First-principles data

crystal, symmetry, system, method, result, experimental value
zinc monoselenide, -, "(110) surface slab, with a thickness of about 10 Å", HSE06@PBE, "calculated direct gap Eg,dir 2.848 eV", -
ordered In0.5Ga0.5Te, R-3m, "Ni incorporated on the In sublattice, 1 out of 7", PET-OMat-S (machine-learned potential), substitution energy 0.83 eV, -
1T-platinum(IV) selenide, P-3m1, -, PBE+D3(BJ), formation energy -0.37 eV per atom, -
CuZnO2, -, "(110) film, about 8 Å thick ({110} on the underlying tetragonal axes)", optB88-vdW, E_vac − E_VBM 4.68 eV, -
niobium monohydride, -, "(001) surface slab, with a thickness of about 8 Å", PBE, calculated energy gap 0.00 eV, -
In3Al3Ga2As8, Pm, -, LDA, ρ 5.026 g/cm³; average nearest-neighbor distance 2.470 Å; cell length a 9.992 Å; b 4.085 Å; cell parameter along the c axis 9.998 Å; lattice angle β of the conventional cell 109.5 degrees, -
B2NP, R3m, "neutral P-on-B antisite (next to 3 N and 1 P), 28-atom cell", PBE, mean radial displacement of the defect's first coordination shell (positive outward) 0.275 Å; displacement d_max of the most displaced host atom 0.387 Å, -
LaIrSi3, I4mm, -, PBEsol, cell length a 4.256 Å; cell parameter along the c axis 9.817 Å; ρ 7.757 g/cm³; average nearest-neighbor distance 2.526 Å; minimum interatomic distance 2.368 Å, "a = 4.278, c = 9.831 Å (BaNiSn3 type, powder x-ray diffraction)"